{"compound": "HfZr₄CN₄", "space_group": "I4mm, no. 107", "system": "substitutional Pb on the Zr site (site 3 of 4), on 1 of 20 sublattice sites", "method": "r2SCAN", "substitution energy E_sub [eV]": 7.0}
{"compound": "LaH₂I", "space_group": "P-3m1, no. 164", "system": "ultrathin sheet, 1-layer", "method": "rVV10", "ionisation energy [eV]": 6.2}
{"compound": "IrRhNi2Al4", "space_group": "P4/mmm", "system": "(110) surface, 8.3 Å film", "method": "N12", "E_vac − EF [eV]": 4.6}
{"compound": "HfNbN₂", "space_group": "Pbcm, no. 57", "method": "r²SCAN+SOC", "N(E) within ~0.4 eV of EF [states/eV per atom]": 0.298}
{"compound": "NiCu₃Al", "space_group": "R3m, no. 160", "method": "OFR2", "remark": "doubtful", "spin polarization near the Fermi level [%]": -10.13}
{"compound": "Sc4AgAl3", "space_group": "Pmmm", "system": "neutral Al-on-Sc antisite (next to 8 Al), 32-atom cell, from the pure elements", "method": "PBEsol", "defect formation energy [eV]": 0.8}
{"compound": "SrPt₂ZnIn", "space_group": "I-4m2, no. 119", "method": "r2SCAN", "lattice constant a [angstrom]": 4.272, "cell length c [angstrom]": 11.72}
{"compound": "ordered Hg₀.₂Zn₀.₈Se₀.₄Te₀.₆", "space_group": "R3m, no. 160", "system": "(11-20) surface, 8.5 Å thick", "method": "HSE06", "calculated band gap [eV]": 2.2}
{"compound": "VSn", "system": "film with its surfaces parallel to the (10-11) planes, roughly 8 angstroms thick", "method": "r2SCAN", "calculated band gap [eV]": 0.0}
{"compound": "HfCuZn", "space_group": "P-6m2, no. 187", "system": "(11-20) surface, 10.7 Å thick", "method": "MACE-MPA-0 (machine-learned potential)", "surface energy per unit area [J/m2]": 1.5}
{"compound": "NbW6Mo5", "space_group": "Immm", "system": "(001) surface, 13.4 Å film", "method": "PBEsol", "remark": "doubtful", "N(E) within ~0.2 eV of EF [states/eV per atom]": 0.657}
{"compound": "MgAg2GeS4", "space_group": "I-4", "system": "Se substituting for S, 1 in 16", "method": "r2SCAN", "substitution energy E_sub [eV]": 0.3}